| compound | symmetry | system | functional | distance between H and its closest neighboring atom at the core, charge +1 [Å] | Löwdin atomic charge of H at the dislocation core (defect charge state +1) [e] | distance from the dislocation core center to the most stable site, q = +1 [Å] | excess Voronoi volume, in the undecorated dislocation core, of the lowest-energy site for defect charge +1 [%] |
|---|---|---|---|---|---|---|---|
| SiC | F-43m | H_i at the core of the undissociated screw dislocation, Burgers vector 1/2⟨110⟩, line along ⟨110⟩, core structure: glide set, reconstructed with a double period, one defect per 12.3 Å of line | DFT-r2SCAN | 1.66 | -0.16 | 0.4 | 4.0 |